Q: What does HISS give for the (10-11) surface of Ti2Au2C (R-3m) (10.5 Å film)?
A: The calculated E_gap is 0.0 eV.

Q: What does HSE06+D3(BJ) give for hexagonal Ti2Cl3I3 (P-62m)?
A: The calculated largest gap near EF is 1.675 eV and the calculated energy gap between occupied and unoccupied states is 1.675 eV.